DFT results

compound & symmetry & theory & result \\
\hline
SrSiP2 & I-42d & r²SCAN & average atomic basin volume of strontium from Bader analysis 19.7 Å^3; average atomic basin volume of silicon from Bader analysis 9.2 Å^3; average atomic basin volume of phosphorus from Bader analysis 31.6 Å^3 \\
SrNiIn$_5$ & P4/mmm, no. 123 & r²SCAN & real part of the dielectric constant at a wavelength of 633 nm -15; ε$_2$ at 633 nm 27 \\
Rb$_2$AgAsS$_4$ & Fddd, no. 70 & r2SCAN+rVV10 & conduction-band effective mass 0.64 m0 \\
MgPd$_2$Sb$_2$ & Pmmn, no. 59 & r²SCAN & worst-axis ρ$_{0λ}$ 20.1 ×10⁻¹⁶ Ω m² \\
YMgAu$_6$ & C2/m, no. 12 & r²SCAN & V$_{zz}$(Y) 1.77 ×10²¹ V/m²; electric field gradient asymmetry η at the yttrium nucleus 0.88; V$_{zz}$(Mg) -0.39 ×10²¹ V/m²; electric field gradient asymmetry η at the magnesium nucleus 0.49; abs(C$_Q$) for Mg 1.87 MHz; frequency of the uppermost Mg NQR line 0.537 MHz \\
Rb$_2$HgBe$_2$Br$_6$ & P$\bar{1}$, no. 2 & r2SCAN+rVV10 & nearest-neighbour Be–Br distance 2.13 Å; nearest-neighbour Rb–Br distance 3.42 Å; nearest-neighbour Hg–Br distance 3.60 Å \\
C12H9GdN2O8 & Cc & HSE06 & calculated smallest direct band-gap energy E$_g$,dir 3.14 eV \\
BaMgPdSn$_2$ & I$\bar{4}$m2, no. 119 & r²SCAN & reflectance at 450 nm 44 %; reflectance at 550 nm 48 %; reflectance at 633 nm 45 %; reflectance at 650 nm 45 % \\
Zn$_3$Mn$_2$O$_7$ & Cmc2$_1$, no. 36 & r2SCAN+U & second-order elastic constant C$_{44}$ 97.5 GPa; second-order elastic constant C$_{55}$ 78.2 GPa; second-order elastic constant C$_{66}$ 96.1 GPa \\
AsSBr & P21/c & r2SCAN+rVV10 & conduction-band effective mass 0.87 m0 \\
LaNb$_7$O$_{19}$ & P321, no. 150 & r²SCAN & V$_{zz}$(La) -3.73 ×10²¹ V/m²; electric field gradient asymmetry η at the lanthanum nucleus 0.00; abs(C$_Q$) for La 18.6 MHz; frequency of the uppermost La NQR line 3.98 MHz \\
TiNbWIr & F$\bar{4}$3m, no. 216 & r²SCAN & wavelength of the reflectance dip 490 nm; reflectivity at the bottom of the spectral dip 60 % \\
La$_2$YbSe$_4$ & I$\bar{4}$2d, no. 122 & r2SCAN+rVV10 & Se 4p orbital occupancy per atom 4.5; selenium 4p band centre (filled states only, valence band top at zero) -3.72 eV \\
CaV$_2$Ru$_3$ & P4/mmm, no. 123 & r²SCAN & worst-axis ρ$_{0λ}$ 20.7 ×10⁻¹⁶ Ω m² \\
RbTlNbBr$_6$ & C2/c, no. 15 & r2SCAN+rVV10 & Nb magnetic moment 0.71 μB \\
NbW8 & I4/mmm & r²SCAN & calculated VBM–CBM gap 0.00 eV \\